Simulation summary

dissociative ionization of gaseous Y(SH)3 by electron impact to give Y(SH)2 + SH⁺ + 2 e⁻ by PBE0-D3(BJ)//ωB97X-D3(BJ) (remark: not checked against measurements) → thermochemical onset at 0 K 14.39 eV
InGaZnO4 quenched into the amorphous state at 3 K ps⁻¹, O atom (bonded to 1 In and 2 Ga; 3.15 Å from the defect) at interstitial H (charge +1; as a hydroxyl; nearest metals Zn at 2.4 Å, In at 2.6 Å, In at 2.7 Å, In at 2.8 Å and In at 2.8 Å) by DFT-r2SCAN (remark: such values missed their lab check; a learned potential made the glass) → ¹⁷O quadrupolar coupling constant C_Q 4.39 MHz, EFG asymmetry parameter η 0.69